Relaxed structures from a DFT study of an N vacancy near the interface of Si3N4 on GaN(1-100)

They can include metastable forms and reference structures, such as a clean host or a free molecule. Learned potentials proposed many of the starting structures, and made any amorphous part.

A periodic cell (Ga160H36N299Si100, charge +1), relaxed in HSE06:
595
Lattice="12.7344 10.3688 0 -12.7344 10.3688 0 -0.7444 -0.0573 24.4299" pbc="T T T"
Ga -7.749 12.921 0.166
Ga -4.866 12.967 0.436
Ga -1.82 2.442 0.529
N 4.568 4.452 0.488
Ga -1.772 12.805 0.521
Ga 4.684 12.793 0.453
Ga 7.776 12.964 0.453
N 4.557 14.845 0.528
N -11.307 9.635 0.637
N 1.427 9.598 0.612
Ga 1.424 2.529 0.729
N -5.049 4.614 0.7
N 1.296 4.551 0.715
N -1.888 9.69 0.689
N 10.838 9.687 0.702
Ga 1.471 12.898 0.66
N -1.901 14.824 0.748
N -5.031 14.973 0.693
N 1.296 14.955 0.695
N -1.909 4.458 0.752
N -8.035 9.762 0.849
Ga -1.899 7.724 0.929
Ga 1.282 7.683 0.921
Ga -8.199 7.783 0.936
Ga 4.554 7.754 0.929
N 4.734 9.69 0.855
Ga -1.9 18.092 0.933
Ga 1.275 18.062 0.914
Ga -5.024 7.716 0.96
Ga 7.716 7.715 0.958
N -4.974 9.66 0.974
N 7.763 9.651 0.979
Ga -0.191 10.331 1.52
Ga 12.52 10.326 1.54
N -3.379 12.313 1.541
N 9.325 12.318 1.549
N -6.487 12.376 1.528
N -0.22 1.912 1.57
Ga 2.946 5.123 1.582
Ga 3.031 10.341 1.636
N -0.184 12.286 1.555
N 3.095 12.301 1.6
N 6.249 12.36 1.581
Ga 2.954 15.513 1.579
Ga -3.462 5.139 1.739
Ga -0.302 5.139 1.702
Ga 6.127 5.137 1.687
N 2.92 7.068 1.748
Ga -9.742 10.375 1.695
Ga -3.377 10.371 1.733
Ga 9.345 10.379 1.742
Ga -3.444 15.51 1.741
Ga -0.289 15.515 1.694
Ga 6.098 15.511 1.686
N -6.643 7.086 1.832
N -0.317 7.097 1.846
N 6.103 7.061 1.831
Ga -6.521 10.432 1.785
Ga 6.217 10.424 1.797
N 2.91 17.469 1.759
N -3.455 7.08 1.875
N -3.454 17.444 1.877
N -0.32 17.473 1.85
Ga 2.934 2.491 3.394
N 2.96 4.465 3.419
N -0.211 9.714 3.419
Ga -6.579 12.945 3.435
Ga -3.399 12.924 3.446
Ga -0.216 12.908 3.437
Ga 3.018 12.931 3.447
N 2.966 14.887 3.439
N -0.222 20.081 3.431
Ga -0.244 2.535 3.458
N -3.437 4.498 3.547
N -0.255 4.485 3.516
N -9.773 9.69 3.5
N -3.384 9.715 3.549
N 2.972 9.693 3.467
Ga 6.172 12.944 3.456
Ga 9.322 12.926 3.451
N -6.613 14.876 3.497
N -3.433 14.862 3.544
N -0.247 14.86 3.511
N 6.122 14.886 3.506
Ga 2.935 7.73 3.569
Ga 6.122 7.746 3.62
Ga -6.61 7.754 3.62
Ga -3.427 7.751 3.648
Ga -0.259 7.755 3.621
N -6.577 9.724 3.573
N 6.159 9.708 3.586
N 9.344 9.712 3.555
Ga -0.265 18.121 3.626
Ga 2.929 18.091 3.582
Ga 9.304 7.749 3.65
N -1.822 1.921 4.401
N 1.355 1.916 4.395
Ga 1.361 5.124 4.404
Ga 4.522 5.134 4.421
Ga -11.384 10.334 4.406
Ga -8.189 10.342 4.445
Ga -1.775 10.343 4.423
Ga 1.373 10.345 4.381
Ga 4.546 10.348 4.441
Ga 10.945 10.341 4.434
N -8.186 12.295 4.354
N -4.997 12.303 4.385
N -1.805 12.293 4.388
N 1.395 12.299 4.367
N 4.584 12.3 4.409
N 7.747 12.301 4.414
Ga 1.365 15.504 4.409
Ga 4.531 15.523 4.435
Ga -1.836 5.14 4.468
Ga -5.025 5.155 4.465
N -8.213 7.11 4.496
N -5.028 7.108 4.525
N -1.836 7.096 4.531
N 1.352 7.085 4.475
N 4.515 7.09 4.486
N 7.704 7.1 4.525
Ga -4.978 10.353 4.466
Ga 7.752 10.352 4.475
Ga -5.021 15.52 4.462
Ga -1.828 15.507 4.464
N -1.841 17.463 4.535
N 1.344 17.463 4.488
N -11.371 9.693 6.241
N 1.371 9.695 6.223
Ga -8.185 12.933 6.239
Ga 1.382 12.924 6.237
Ga -1.813 2.55 6.269
Ga 1.37 2.555 6.253
N -5.018 4.514 6.292
N -1.83 4.501 6.298
N 1.374 4.507 6.252
N 4.542 4.513 6.259
Ga -8.199 7.749 6.324
Ga -5.019 7.748 6.344
Ga -1.832 7.737 6.345
Ga 1.359 7.735 6.301
Ga 4.534 7.745 6.315
Ga 7.714 7.744 6.344
N -8.196 9.709 6.268
N -4.989 9.704 6.277
N -1.787 9.696 6.259
N 4.539 9.702 6.265
N 7.745 9.7 6.285
N 10.943 9.693 6.268
Ga -4.997 12.932 6.258
Ga -1.805 12.918 6.258
Ga 4.566 12.937 6.264
Ga 7.74 12.934 6.274
N -5.018 14.878 6.285
N -1.828 14.868 6.295
N 1.376 14.877 6.255
N 4.547 14.889 6.272
Ga -1.835 18.103 6.35
Ga 1.355 18.102 6.314
N -0.211 1.914 7.196
Ga -3.429 5.139 7.23
Ga -0.222 5.132 7.198
Ga 2.958 5.15 7.203
Ga 6.129 5.153 7.217
N -6.613 7.113 7.245
N -3.433 7.093 7.245
N -0.228 7.088 7.217
N 2.945 7.103 7.219
N 6.118 7.108 7.24
Ga -9.792 10.341 7.182
Ga -3.386 10.334 7.17
Ga -0.198 10.328 7.187
Ga 2.945 10.342 7.176
Ga 9.344 10.334 7.179
Ga -6.592 10.352 7.164
Ga 6.141 10.351 7.167
N -9.769 12.297 7.179
N -6.596 12.308 7.185
N -3.401 12.289 7.182
N -0.203 12.283 7.184
N 2.968 12.298 7.184
N 6.149 12.306 7.21
N 9.334 12.288 7.199
Ga -3.428 15.505 7.225
Ga -0.22 15.498 7.199
Ga 2.96 15.519 7.208
Ga 6.132 15.526 7.226
N -3.435 17.459 7.246
N -0.232 17.454 7.224
N 2.946 17.474 7.225
Ga -0.206 20.696 7.2
N -0.214 4.484 9.033
N 2.979 4.528 9.047
Ga -0.245 7.721 9.044
Ga 2.948 7.751 9.045
N -9.779 9.708 9.011
N -6.588 9.723 8.972
N -3.393 9.678 8.979
N -0.185 9.678 9.021
N 2.956 9.708 9.007
N 6.146 9.72 8.975
N 9.34 9.676 8.986
Ga -9.757 12.948 9.033
Ga -3.394 12.917 9.044
Ga -0.195 12.899 9.049
Ga 2.977 12.948 9.035
N -0.213 14.851 9.033
Ga -0.247 18.089 9.05
N -0.188 20.046 9.031
Ga -3.395 2.549 9.056
Ga -0.199 2.532 9.058
N -3.445 4.498 9.067
Ga -3.452 7.723 9.079
Ga -9.786 7.751 9.051
Ga -6.606 7.766 9.079
Ga 6.127 7.764 9.074
Ga -6.581 12.957 9.055
Ga 6.157 12.958 9.069
N -6.595 14.9 9.053
N -3.445 14.865 9.061
N 2.98 14.898 9.052
N 6.141 14.902 9.062
Ga -3.454 18.09 9.081
N -1.846 7.046 9.939
N 1.348 7.09 9.946
Ga -4.982 10.348 9.869
Ga -1.802 10.286 9.906
Ga 7.751 10.347 9.874
Ga 10.929 10.286 9.915
Ga -8.172 10.398 9.871
Ga 4.562 10.398 9.87
Ga -1.827 15.459 9.95
N -1.848 17.413 9.943
N -1.793 1.873 9.975
N 1.415 1.905 9.992
Ga -1.827 5.092 9.953
Ga 1.374 5.13 9.962
Ga -5.029 5.152 10.047
Ga 4.572 5.172 10.012
N -8.204 7.126 9.985
N -5.044 7.105 10.038
N 4.529 7.124 9.98
N 7.688 7.102 10.036
Ga -11.341 10.319 9.996
Ga 1.394 10.319 9.992
N -1.792 12.243 9.964
N -4.981 12.312 9.985
N 1.414 12.274 9.992
N 7.755 12.311 9.999
N -8.184 12.357 10.002
N 4.549 12.358 10.008
Ga -5.03 15.519 10.04
Ga 1.374 15.498 9.964
Ga 4.572 15.541 10.017
N 1.348 17.459 9.95
N -4.977 9.684 11.635
N 7.757 9.682 11.639
N -8.122 9.778 11.642
N 4.613 9.777 11.641
N -1.787 9.586 11.685
N 10.945 9.584 11.693
Ga -1.763 2.456 11.833
Ga 1.457 2.522 11.838
N -1.834 4.398 11.756
N 1.404 4.466 11.784
Ga -1.902 7.642 11.764
Ga 1.295 7.733 11.753
Ga -8.251 7.822 11.788
Ga 4.484 7.822 11.783
Ga -1.761 12.827 11.824
Ga 1.458 12.892 11.838
N -1.833 14.768 11.753
N 1.405 14.836 11.786
Ga -1.902 18.01 11.767
Ga 1.295 18.102 11.757
N -5.078 4.546 11.909
N 4.608 4.615 11.877
Ga -5.082 7.761 11.897
Ga 7.651 7.76 11.895
N -11.303 9.691 11.857
N 1.432 9.691 11.853
Ga -8.17 13.037 11.87
Ga -4.939 12.962 11.852
Ga 4.563 13.038 11.874
Ga 7.795 12.962 11.863
N -5.077 14.914 11.902
N 4.607 14.985 11.883
Ga -6.509 10.413 12.542
Ga 6.224 10.413 12.544
N -0.301 6.96 12.635
Ga -3.375 10.146 12.614
Ga 9.357 10.144 12.623
N -6.562 12.334 12.641
N 6.17 12.334 12.648
N -0.3 17.331 12.641
Ga -0.236 4.96 12.711
N 2.854 7.099 12.701
Ga -0.23 10.247 12.747
Ga -0.236 15.332 12.71
N 2.853 17.469 12.709
N -0.097 1.851 12.755
Ga -3.404 4.957 12.792
Ga 2.943 5.165 12.76
N -3.465 6.94 12.765
Ga -12.965 10.245 12.751
Ga -9.597 10.332 12.767
Ga 3.137 10.333 12.766
N -3.354 12.107 12.783
N 9.379 12.104 12.793
N -0.097 12.223 12.753
Ga -3.404 15.328 12.787
Ga 2.942 15.535 12.765
N -3.466 17.31 12.766
N -6.733 7.37 12.935
N 6 7.369 12.932
Ga -6.616 5.3 13.043
Ga 6.119 5.3 13.038
N -9.701 12.297 12.981
N 3.033 12.298 12.982
H -6.568 12.512 13.645
H 6.161 12.508 13.652
N -8.887 9.164 14.137
N 3.846 9.162 14.134
H -0.768 9.871 14.137
H -0.771 20.242 14.141
Si -10.062 7.983 14.233
Si 2.675 7.979 14.225
N -3.766 9.197 14.197
N 8.962 9.198 14.207
Si -0.296 7.42 14.302
Si 5.458 8.553 14.35
Si -0.295 17.794 14.307
N -3.43 3.883 14.375
N -0.307 4.046 14.354
N 3.174 4.349 14.411
Si -3.455 7.541 14.442
Si -7.275 8.553 14.352
N -6.358 9.968 14.368
N 6.374 9.969 14.37
N -3.427 14.255 14.37
N -0.303 14.422 14.355
N 3.172 14.719 14.416
Si -3.456 17.911 14.443
Si -3.152 2.193 14.513
Si -0.105 2.385 14.461
Si -3.15 12.564 14.502
Si -0.103 12.76 14.459
N 1.062 8.447 14.613
Si -9.824 13.037 14.649
N 1.06 18.825 14.622
Si 2.912 13.037 14.652
N -1.853 7.506 14.964
N -6.714 15.37 14.988
N 6.017 15.371 14.993
N -1.853 17.879 14.963
N -1.566 1.777 15.123
N -1.565 12.15 15.117
Si -4.85 10.04 15.177
Si 7.878 10.042 15.187
N 1.402 2.153 15.4
N 0.287 6.291 15.43
N 1.402 12.522 15.398
N 0.288 16.671 15.441
H -1.56 0.855 15.538
Si 4.478 4.428 15.523
N -4.31 6.319 15.49
H -1.559 11.227 15.531
Si 4.475 14.8 15.529
N -4.309 16.69 15.488
N -4.144 11.598 15.617
N 8.587 11.599 15.631
N 2.881 7.15 15.689
N 5.58 7.579 15.75
N 2.877 17.528 15.7
N -7.155 7.58 15.756
N -8.468 13.03 15.81
N 4.268 13.033 15.815
Si -3.552 4.683 15.859
Si -0.361 4.826 15.854
H -1.796 7.264 15.945
Si -3.548 15.055 15.855
Si -0.358 15.202 15.854
H -1.797 17.649 15.947
Si -5.973 6.307 16.03
Si 6.763 6.31 16.026
Si 1.28 7.45 16.093
Si 1.276 17.832 16.108
N -1.955 4.849 16.522
N -5.028 9.037 16.534
N 7.694 9.049 16.549
H -5.4 13.892 16.468
H 7.33 13.89 16.46
N -1.954 15.234 16.519
Si -8.535 7.127 16.695
Si 4.201 7.121 16.688
H -6 8.781 16.668
H 6.721 8.791 16.68
N -4.48 3.561 16.885
N -10.511 10.487 16.91
N 2.229 10.486 16.901
N -4.469 13.927 16.881
N 4.269 5.379 16.984
N 4.266 15.753 16.99
Si 1.618 1.765 17.142
H 1.573 4.881 17.129
Si 1.62 12.131 17.139
H 1.581 15.242 17.12
N 0.638 4.506 17.243
N 0.643 14.874 17.238
Si -4.071 12.248 17.281
Si 8.652 12.254 17.298
Si -8.315 12.62 17.472
Si 4.419 12.62 17.478
N 0.802 8.027 17.57
H -2.813 9.77 17.579
H 9.907 9.785 17.595
N 0.804 18.405 17.592
N -6.12 6.261 17.893
N 6.617 6.265 17.888
Si -4.191 9.46 17.935
Si -11.696 9.738 17.878
Si 1.041 9.726 17.857
N -0.687 9.947 17.945
Si 8.529 9.474 17.952
N -7.95 10.982 18.029
N 4.781 10.98 18.033
N -0.69 20.322 17.967
Si -1.858 5.331 18.133
N -8.892 8.116 18.082
N 3.849 8.106 18.077
Si -9.305 9.86 18.105
Si 3.432 9.851 18.099
N -9.888 12.896 18.15
N 2.845 12.898 18.146
Si -1.859 15.716 18.13
Si 5.382 5.1 18.241
N -7.106 13.667 18.227
N 0.241 2.001 18.28
N -2.637 2.117 18.29
N -1.813 7.025 18.315
N -4.984 11.031 18.281
N 7.737 11.043 18.308
N 0.241 12.368 18.272
N -2.629 12.48 18.274
N 5.613 13.67 18.25
Si 5.372 15.47 18.252
N -1.806 17.407 18.337
Si -0.645 8.212 18.468
Si -0.638 18.593 18.501
Si -1.236 1.057 18.717
Si 0.375 3.7 18.73
Si -1.229 11.418 18.705
Si 0.373 14.067 18.722
H 2.345 6.192 18.867
H 2.333 16.571 18.871
N -3.388 5.127 18.984
N -4.263 8.072 18.954
N 8.465 8.078 18.961
Si -6.51 10.643 18.995
Si 6.207 10.655 19.027
N -3.391 15.505 18.976
N 2.094 9.854 19.237
N -1.155 14.584 19.241
N -1.151 4.209 19.259
Si -5.867 7.508 19.262
Si 6.86 7.515 19.268
N -10.636 9.88 19.256
Si -2.764 3.517 19.424
Si -3.187 6.837 19.389
Si 3.431 7.007 19.407
N -6.679 9.008 19.387
N 6.045 9.014 19.404
Si -2.767 13.887 19.398
Si -3.192 17.213 19.394
Si 3.417 17.389 19.409
N 4.781 5.861 19.7
N 4.768 16.246 19.706
Si 2.765 2.895 19.868
N 1.571 4.173 19.925
H -5.214 4.343 19.889
Si -6.924 13.145 19.887
Si 5.788 13.155 19.918
Si 2.759 13.264 19.863
N 1.568 14.545 19.919
H -5.22 14.734 19.888
N -0.14 8.372 20.078
H -7.396 8.934 20.101
H 5.344 8.937 20.135
N -0.127 18.774 20.112
N -1.678 10.833 20.362
N 11.057 10.854 20.378
Si 1.488 8.932 20.513
Si -11.237 8.976 20.549
N -6.678 11.547 20.48
N 6.002 11.555 20.512
N -8.404 13.637 20.495
N 4.307 13.666 20.518
N -5.772 14.223 20.58
N 6.973 14.207 20.588
N 2.829 7.84 20.809
N -9.913 7.857 20.814
N -3.277 13.2 20.924
H -0.658 13.714 20.942
N -3.258 2.84 20.957
H -0.594 3.278 21.001
N -2.753 6.886 21.01
N -5.841 7.226 20.994
N 6.883 7.233 21
N -10.588 12.203 21.041
N 2.114 12.187 20.999
N -2.763 17.257 21.017
Si 4.798 4.802 21.093
Si 4.771 15.202 21.11
H -2.045 6.179 21.218
Si -0.855 9.511 21.163
H -2.053 16.551 21.224
Si -0.854 19.907 21.19
H -5.716 6.267 21.278
H 7.039 6.279 21.284
H 2.758 11.497 21.357
H -9.906 11.558 21.412
Si 1.757 4.995 21.463
Si 1.749 15.352 21.462
Si -2.101 1.713 21.587
Si -2.108 12.079 21.553
N -0.635 12.912 21.563
N -0.602 2.504 21.66
N -12.04 9.846 21.846
N 0.701 9.781 21.806
Si -4.703 3.235 21.881
N 3.365 5.228 21.853
Si -4.697 13.61 21.861
N 3.347 15.655 21.877
Si 1.015 2.331 22.215
Si -6.787 11.354 22.241
Si 0.96 12.688 22.151
Si 5.887 11.386 22.298
N 1.17 6.4 22.362
Si -2.944 7.827 22.385
Si -5.782 8.256 22.434
Si 6.937 8.271 22.438
N 1.152 16.755 22.361
Si -2.952 18.199 22.39
H -1.151 3.902 22.493
Si 2.62 7.466 22.495
N -1.751 9.061 22.528
H -1.162 14.277 22.463
Si 2.636 17.782 22.485
N -1.761 19.436 22.538
N -4.214 9.032 22.644
N 1.242 3.943 22.68
N 8.513 9.031 22.656
N -6.976 9.585 22.662
N 5.744 9.594 22.672
N 1.235 14.284 22.664
N -7.153 15.204 22.686
N 5.574 15.229 22.682
N -4.285 4.604 22.864
N -1.272 4.849 22.872
N -5.595 12.469 22.891
N 7.117 12.479 22.91
N -4.281 14.971 22.855
N -1.275 15.216 22.866
N -10.034 9.177 23.1
N 2.69 9.186 23.107
N -8.273 11.622 23.193
N -2.594 11.69 23.193
N 10.132 11.686 23.217
N 4.433 11.627 23.309
Si 0.337 5.209 23.432
Si 4.077 5.319 23.4
Si -2.895 10.02 23.382
Si 9.825 10.017 23.397
Si -11.478 10.09 23.418
Si 1.216 10.079 23.381
Si 0.337 15.555 23.426
Si 4.078 15.677 23.441
Si -5.741 5.333 23.522
Si -8.544 9.926 23.505
Si 4.188 9.927 23.532
Si -5.734 15.705 23.517
Si -2.779 5.159 23.579
N -5.835 7.03 23.645
N 6.889 7.029 23.642
N 1.02 11.755 23.564
Si -2.776 15.528 23.579
N -2.838 6.822 23.732
N -8.984 6.941 23.696
N 3.742 6.934 23.677
N -11.531 11.796 23.664
N -2.844 17.189 23.735
H 0.005 6.755 24.117
H 0.027 17.23 24.065
H -5.765 9.853 24.417
H 6.959 9.851 24.425
